tetragonal BaNd2PtO5 [P4/mbm], temperature: 600 K / r²SCAN / lattice thermal conductivity κL of an individual 100 nm crystallite along the a axis 1.5 W/mK / b-axis lattice thermal conductivity of a single 100 nm grain 1.5 W/mK / intragrain lattice thermal conductivity along c for a grain size of 100 nm 1.8 W/mK
orthorhombic Cu2CdSiSe2S2 [Fmm2], temperature: 600 K / r²SCAN / lattice thermal conductivity κL of an individual 100 nm crystallite along the a axis 1.1 W/mK / b-axis lattice thermal conductivity of a single 100 nm grain 1.1 W/mK / intragrain lattice thermal conductivity along c for a grain size of 100 nm 0.84 W/mK
orthorhombic Mg3CoO4 [Cmmm], temperature: 600 K / r²SCAN+U / lattice thermal conductivity κL of an individual 100 nm crystallite along the a axis 8.5 W/mK / b-axis lattice thermal conductivity of a single 100 nm grain 7.5 W/mK / intragrain lattice thermal conductivity along c for a grain size of 100 nm 9.4 W/mK
Li5TaO5 [C2/c], at 300 K / r²SCAN / lattice thermal conductivity κL of an individual 100 nm crystallite along the a axis 2.9 W/mK / b-axis lattice thermal conductivity of a single 100 nm grain 2.6 W/mK / intragrain lattice thermal conductivity along c for a grain size of 100 nm 2.6 W/mK
orthorhombic BaAu2P4 [Fddd], temperature: 300 K / r²SCAN / lattice thermal conductivity κL of an individual 100 nm crystallite along the a axis 3.8 W/mK / b-axis lattice thermal conductivity of a single 100 nm grain 3.9 W/mK / intragrain lattice thermal conductivity along c for a grain size of 100 nm 0.48 W/mK
trigonal Ca2(CN2)F2 [P-3m1], temperature: 600 K / r²SCAN / lattice thermal conductivity κL of an individual 100 nm crystallite along the a axis 3.4 W/mK / b-axis lattice thermal conductivity of a single 100 nm grain 3.4 W/mK / intragrain lattice thermal conductivity along c for a grain size of 100 nm 2.3 W/mK
monoclinic Ti3O5 [C2/m], temperature: 300 K / r²SCAN+U / lattice thermal conductivity κL of an individual 100 nm crystallite along the a axis 4.7 W/mK / b-axis lattice thermal conductivity of a single 100 nm grain 10 W/mK / intragrain lattice thermal conductivity along c for a grain size of 100 nm 4.3 W/mK
orthorhombic AlNbO4 [Pbcn], temperature: 300 K / r²SCAN / lattice thermal conductivity κL of an individual 100 nm crystallite along the a axis 5.9 W/mK / b-axis lattice thermal conductivity of a single 100 nm grain 3.1 W/mK / intragrain lattice thermal conductivity along c for a grain size of 100 nm 6.0 W/mK
KBaMnO4 [Pnma], at 300 K / r²SCAN+U / lattice thermal conductivity κL of an individual 100 nm crystallite along the a axis 0.73 W/mK / b-axis lattice thermal conductivity of a single 100 nm grain 0.72 W/mK / intragrain lattice thermal conductivity along c for a grain size of 100 nm 0.66 W/mK
tetragonal EuZnSbF [P4/nmm], temperature: 300 K / r²SCAN / lattice thermal conductivity κL of an individual 100 nm crystallite along the a axis 2.1 W/mK / b-axis lattice thermal conductivity of a single 100 nm grain 2.1 W/mK / intragrain lattice thermal conductivity along c for a grain size of 100 nm 1.4 W/mK
TiVO3 [R3c], at 600 K / r²SCAN+U / lattice thermal conductivity κL of an individual 100 nm crystallite along the a axis 5.2 W/mK / b-axis lattice thermal conductivity of a single 100 nm grain 5.2 W/mK / intragrain lattice thermal conductivity along c for a grain size of 100 nm 6.0 W/mK
CaSF [Cmce], at 600 K / r²SCAN / lattice thermal conductivity κL of an individual 100 nm crystallite along the a axis 1.3 W/mK / b-axis lattice thermal conductivity of a single 100 nm grain 2.1 W/mK / intragrain lattice thermal conductivity along c for a grain size of 100 nm 2.0 W/mK
Ba2YTaO6 [I4/m], at 300 K / r²SCAN / lattice thermal conductivity κL of an individual 100 nm crystallite along the a axis 1.9 W/mK / b-axis lattice thermal conductivity of a single 100 nm grain 1.9 W/mK / intragrain lattice thermal conductivity along c for a grain size of 100 nm 2.1 W/mK
rhombohedral MgSnO3 [R3c], temperature: 600 K / r²SCAN / lattice thermal conductivity κL of an individual 100 nm crystallite along the a axis 5.0 W/mK / b-axis lattice thermal conductivity of a single 100 nm grain 5.0 W/mK / intragrain lattice thermal conductivity along c for a grain size of 100 nm 5.7 W/mK
Ca2ZrTiO6 [P21/c], at 600 K / r²SCAN / lattice thermal conductivity κL of an individual 100 nm crystallite along the a axis 2.5 W/mK / b-axis lattice thermal conductivity of a single 100 nm grain 2.4 W/mK / intragrain lattice thermal conductivity along c for a grain size of 100 nm 2.4 W/mK
orthorhombic CaMnOSe [Cmc2_1], temperature: 300 K / r²SCAN / lattice thermal conductivity κL of an individual 100 nm crystallite along the a axis 3.1 W/mK / b-axis lattice thermal conductivity of a single 100 nm grain 1.9 W/mK / intragrain lattice thermal conductivity along c for a grain size of 100 nm 2.6 W/mK
IrSiS [P21/c], at 300 K / r²SCAN / lattice thermal conductivity κL of an individual 100 nm crystallite along the a axis 9.1 W/mK / b-axis lattice thermal conductivity of a single 100 nm grain 13 W/mK / intragrain lattice thermal conductivity along c for a grain size of 100 nm 11 W/mK
YCuMgSe3 [P21/m], at 300 K / r²SCAN / lattice thermal conductivity κL of an individual 100 nm crystallite along the a axis 1.0 W/mK / b-axis lattice thermal conductivity of a single 100 nm grain 2.0 W/mK / intragrain lattice thermal conductivity along c for a grain size of 100 nm 0.89 W/mK
delta-TaON, temperature: 300 K / r²SCAN / lattice thermal conductivity κL of an individual 100 nm crystallite along the a axis 9.6 W/mK / b-axis lattice thermal conductivity of a single 100 nm grain 9.6 W/mK / intragrain lattice thermal conductivity along c for a grain size of 100 nm 2.7 W/mK
monoclinic Li4Sr3Ge2N6 [C2/m], temperature: 600 K / r²SCAN / lattice thermal conductivity κL of an individual 100 nm crystallite along the a axis 1.5 W/mK / b-axis lattice thermal conductivity of a single 100 nm grain 1.2 W/mK / intragrain lattice thermal conductivity along c for a grain size of 100 nm 1.5 W/mK
orthorhombic EuAl2S4 [Cccm], temperature: 300 K / r²SCAN / lattice thermal conductivity κL of an individual 100 nm crystallite along the a axis 6.2 W/mK / b-axis lattice thermal conductivity of a single 100 nm grain 1.4 W/mK / intragrain lattice thermal conductivity along c for a grain size of 100 nm 1.4 W/mK
tetragonal InCrSbO6 [P4_2nm], temperature: 600 K / r²SCAN+U / lattice thermal conductivity κL of an individual 100 nm crystallite along the a axis 5.0 W/mK / b-axis lattice thermal conductivity of a single 100 nm grain 5.0 W/mK / intragrain lattice thermal conductivity along c for a grain size of 100 nm 4.3 W/mK
Ca2SnS4 [Cmmm], at 600 K / r²SCAN+rVV10 / lattice thermal conductivity κL of an individual 100 nm crystallite along the a axis 2.0 W/mK / b-axis lattice thermal conductivity of a single 100 nm grain 1.8 W/mK / intragrain lattice thermal conductivity along c for a grain size of 100 nm 3.4 W/mK
monoclinic Y2NiTiO6 [P2_1/c], temperature: 600 K / r²SCAN+U / lattice thermal conductivity κL of an individual 100 nm crystallite along the a axis 2.4 W/mK / b-axis lattice thermal conductivity of a single 100 nm grain 2.4 W/mK / intragrain lattice thermal conductivity along c for a grain size of 100 nm 2.3 W/mK